Calculated properties

ScNiPt<sub>6</sub> intermetallic [P4/mmm] was studied in r2SCAN meta-GGA, where its magnitude of e²qQ/h at the Ni site equals 10.3 MHz and its highest NQR transition frequency for Ni equals 5.88 MHz.
pyrochlore iridate Lu<sub>2</sub>Ir<sub>2</sub>O<sub>7</sub> was studied in r2SCAN meta-GGA, where its magnitude of e²qQ/h at the Ir site equals 187 MHz and its highest NQR transition frequency for Ir equals 93.4 MHz.
barium platinum gold arsenide (Ba<sub>2</sub>Pt<sub>4</sub>AuAs<sub>3</sub>) [P-4m2] was studied in r2SCAN meta-GGA, where its magnitude of e²qQ/h at the Au site equals 128 MHz and its highest NQR transition frequency for Au equals 63.9 MHz.
La6CoAu2N [P21/c] was studied in r2SCAN meta-GGA, where its magnitude of e²qQ/h at the Au site equals 185 MHz and its highest NQR transition frequency for Au equals 103 MHz.
Within r2SCAN meta-GGA, Fe<sub>2</sub>PtAu intermetallic [Pmmm] is found to have a magnitude of e²qQ/h at the Au site of 109 MHz and a highest NQR transition frequency for Au of 57.0 MHz.
Within r2SCAN meta-GGA, Mg<sub>2</sub>Ir<sub>2</sub>Al intermetallic [P4/mbm] is found to have a magnitude of e²qQ/h at the Ir site of 180 MHz and a highest NQR transition frequency for Ir of 90.8 MHz.
Within r2SCAN+U, Na4CoAuO5 [Cmcm] is found to have a magnitude of e²qQ/h at the Au site of 272 MHz and a highest NQR transition frequency for Au of 142 MHz.
Within r2SCAN meta-GGA, Ti<sub>2</sub>Rh<sub>5</sub>Au intermetallic [Pbam] is found to have a magnitude of e²qQ/h at the Au site of 87.7 MHz and a highest NQR transition frequency for Au of 44.4 MHz.